Simulation summary

Within r²SCAN, Ag1 Mg1 Ni4 (F-43m, cubic) is found to have a modulus of rigidity (G) of 72.4 GPa, a tensile modulus of 187 GPa, a Poisson ratio of 0.29, a ρ_calc of 7.99 g/cm³, a bulk modulus under hydrostatic loading of 151 GPa and a universal anisotropy index A^U of 0.08.